DFT results

Crystal; Space group; Theory; Remark; Highest zone-center phonon [cm-1]
MgAuF₄; P2₁/c; DFT-HSE06; without LO-TO splitting; 489